{"compound": "Ca2Zn(PO4)2·2H2O (100) surface", "space_group": "P-1, no. 2", "method": "r2SCAN+rVV10", "surface energy γ [J/m^2]": 0.76}
{"compound": "Ca5Y3S8", "space_group": "R-3m", "method": "r2SCAN", "shear modulus μ [GPa]": 50, "tensile modulus [GPa]": 123}
{"compound": "Mn2Zn5", "space_group": "C2/c, no. 15", "method": "r2SCAN", "bulk elastic modulus [GPa]": 91}
{"compound": "Mn2Pd5Sn", "space_group": "Pbam, no. 55", "method": "r2SCAN", "crystal density [g/cm³]": 10.14, "energy relative to competing phases [meV per atom]": 3, "cohesive energy Ec [eV atom⁻¹]": 4.30, "DOS at the Fermi level [per eV per atom]": 0.20}
{"compound": "Sc2GeTe", "space_group": "R-3m, no. 166", "method": "r2SCAN+rVV10", "enthalpy of formation [eV atom⁻¹]": -1.20}
{"compound": "ScNi5", "space_group": "F-43m", "method": "r2SCAN", "shear modulus μ [GPa]": 87, "tensile modulus [GPa]": 224}
{"compound": "TiCoSi", "space_group": "P-62m", "method": "PBEsol+DMFT at 600 K with a fixed double counting", "smaller of the magnetic-ion shares of the valence and conduction band edge states in DMFT, taken as 0 when no gap exists or a wide band sets it [%]": 0.00}
{"compound": "Sc3Ni8Ag", "space_group": "R3m, no. 160", "method": "r2SCAN", "bulk elastic modulus [GPa]": 159}
{"compound": "NaB3H8", "space_group": "Pmn21, no. 31", "method": "r2SCAN+rVV10", "crystal density [g/cm³]": 1.10, "energy relative to competing phases [meV per atom]": 56, "cohesive energy Ec [eV atom⁻¹]": 3.44}
{"compound": "SrMn2F6", "space_group": "P-31m, no. 162", "method": "r2SCAN+U", "remark": "the magnetic order is undecided", "highest magnetic moment on any atom [Bohr magnetons]": 4.27, "magnetization [T]": 0.85, "E(lowest non-FM order) − E(FM) [meV per magnetic atom]": 0.0}
{"compound": "MgHg2Se3", "space_group": "Imm2", "method": "r2SCAN+U", "crystal density [g/cm³]": 6.46, "energy relative to competing phases [meV per atom]": 17}
{"compound": "NdOsBr", "space_group": "P-3m1, no. 164", "method": "HSE06", "remark": "4f levels left out", "calculated bandgap energy [eV]": 0.00}
{"compound": "SrIn2O4", "space_group": "Fd-3m, no. 227", "method": "r2SCAN+rVV10", "bulk elastic modulus [GPa]": 132}
{"compound": "MgHgTe2", "space_group": "I-42d", "method": "HSE06", "calculated bandgap energy [eV]": 1.63}
{"compound": "GaSiO3", "space_group": "P21, no. 4", "method": "r2SCAN", "volume [Å^3/atom]": 14.9}
{"compound": "Zr2Al3", "space_group": "Fdd2", "system": "(111) surface", "method": "r2SCAN", "surface energy γ [J/m^2]": 1.94}
{"compound": "Rb2LiAlF6", "space_group": "Fm-3m, no. 225", "method": "HSE06", "calculated bandgap energy [eV]": 9.95}
{"compound": "YCoIn5", "space_group": "P4/mmm", "method": "r2SCAN", "net spin moment [μ_B/atom]": 0.00}
{"compound": "Y2Hf2N3", "space_group": "C2/m, no. 12", "method": "r2SCAN", "volume [Å^3/atom]": 15.1}
{"compound": "LaMg2Bi2", "space_group": "P-3m1", "system": "(0001) surface", "method": "r2SCAN", "work function [eV]": 3.01}
{"compound": "NaFeO2", "space_group": "P41212", "measured": "NaFeO2 (phase not stated): density 4.05 g/cm³", "method": "r2SCAN+U", "crystal density [g/cm³]": 3.31, "energy relative to competing phases [meV per atom]": 10}
{"compound": "Ni2Te3O8", "space_group": "C2/c, no. 15", "method": "r2SCAN+U", "highest magnetic moment on any atom [Bohr magnetons]": 1.70, "magnetization [T]": 0.00, "E(lowest non-FM order) − E(FM) [meV per magnetic atom]": -8}
{"compound": "LiTlCl4", "space_group": "C2/m, no. 12", "method": "AFQMC on cohesion (with the RPA's size correction)", "AFQMC cohesive energy [eV atom⁻¹]": 2.83, "correlation fraction of the cohesive energy (E_coh^corr/E_coh) [%]": 37.8}
{"compound": "LaCo2Ge2", "space_group": "I4/mmm, no. 139", "method": "PBEsol+DMFT at 600 K with a fixed double counting, paramagnetic", "DMFT gap in the paramagnetic phase [eV]": 0.0, "DMFT quasiparticle mass enhancement m*/mb": 1.69, "linear specific-heat coefficient γ (DMFT, per f.u.) [mJ/(mol K²)]": 29.2, "DMFT instantaneous local magnetic moment [Bohr magnetons]": 1.457, "local magnetic moment at long times in dynamical mean-field theory [Bohr magnetons]": 0.40}